Calculated properties

Task: estimate the r2SCAN+rVV10 result for BiScB2S6 in R-3.
Answer: ε(0) 24.4

Q: What does a fit to the RPA's screening (on r2SCAN's bands) give for NaCaIBr2 in C2/m?
A: The inverse screening length μ is 1.16 Å⁻¹.

Q: What does DFT-PBEsol give for the rubidium indium hydride RbInH$_3$ in Pm$\bar{3}$m?
A: The mean atomic volume is 15.3 Å³/atom.

Task: estimate the DFT-r2SCAN result for VNiSb in P63/mmc.
Answer: net magnetization 0.00 μB/atom